compound; case; method; remark; thermochemical threshold energy at 0 K [eV]
gas-phase dissociative ionization e⁻ + AlMe(O2CH) → Al(O2CH)⁺ + CH3 + 2 e⁻; -; CCSD(T)//ωB97X-D3(BJ); not checked against measurements; 10.13
gas-phase dissociative electron attachment e⁻ + HfCpF3 → HfCpF2⁻ + F; -; ωB97M-V//ωB97X-D3(BJ); not checked against measurements; 6.29
gas-phase ion-pair formation e⁻ + Ge(OH)(Me-amd) → Ge(Me-amd)⁺ + OH⁻ + e⁻; Me-amd: N,N'-dimethylacetamidinato; r2SCAN-D4//ωB97X-D3(BJ); not checked against measurements; 8.26
gas-phase dissociative ionization e⁻ + Nb(NEt2)3 → Nb(NEt2)2⁺ (rearranged) + NEt2 + 2 e⁻; -; B2GP-PLYP-D3(BJ)//ωB97X-D3(BJ); not checked against measurements; 8.72